First-principles data

When OCHCH2CO(ads) → OCCH2CO(ads) + H(ads) on the Ir(100) surface is calculated with rev-vdW-DF2, the dTS(C-H), breaking bond is 1.34 Å, the ν‡ (magnitude of the imaginary frequency, fixed slab) is 565 cm-1, the q_Bader(ads) at the TS is -0.54 e and the change in forward activation energy on including zero-point energy is -0.13 eV.
When the reaction Ru(CH2CHCHCH2)(PhEt)* + O* → Ru(cyclo[C(CH2CH2)CHCHCHCHCH])(CH2CHCHCH2)* + OH* on Ru(10-15) precovered with 5.9 O per nm² (1.69 nm² cell, PhEt: ethylbenzene) is calculated with rev-vdW-DF2 (remark: the layer rearranges into a higher form than its reference, and a lower one may exist; the search may have missed a lower arrangement of the layer; further bonds break past the saddle), the dTS(C-H), breaking bond is 1.49 Å, the r(H···O) of the newly forming bond in the transition structure is 1.15 Å, the ν‡ (magnitude of the imaginary frequency, fixed slab) is 1154 cm-1, the q_Bader(ads) at the TS is -0.58 e and the change in forward activation energy on including zero-point energy is -0.22 eV.
We ran rev-vdW-DF2 on the reaction Rh(MeCp)(chd)* → Rh(cyclo[C(CH2)CHCHCHCH])(chd)* + H* on Rh(111) precovered with 7.6 O per nm² (1.57 nm² cell, chd: 1,3-cyclohexadiene) (remark: the layer has a lower arrangement that the search missed; the barrier may be too high, as the path starts above the reactants' lowest state; the layer rearranges into a higher form than its reference, and a lower one may exist; the search may have missed a lower arrangement of the layer) and found that its dTS(C-H), breaking bond is 1.48 Å, its ν‡ (magnitude of the imaginary frequency, fixed slab) is 895 cm-1, its q_Bader(ads) at the TS is 0.42 e and its change in forward activation energy on including zero-point energy is -0.18 eV.